Q: What does HSE06 ΔSCF on r2SCAN+rVV10 geometries give for a surface Hf atom (bonded to 6 O, and to O of the adsorbate; 3.1 Å below the adsorbate-free surface's top heavy atom) beside the adsorbed product of the step O-HfCl3* + H2O → O-HfCl2(OH)* + HCl (earlier: HfCl4 binds at O-H and loses Cl as HCl) on amorphous HfO2 with 6.7 OH per nm² (coverage 0.84 per nm²) (remark: its lab check passed, but had no case like this; one small patch, and a learned potential made the glass; its calibration, in a metal, may not carry over; the product may have lower forms; less sure for a transition metal in a compound)?
A: The Hf 4f7/2 XPS binding energy referred to the vacuum level of the surface before adsorption and calibrated to a single measured peak is 21.14 eV.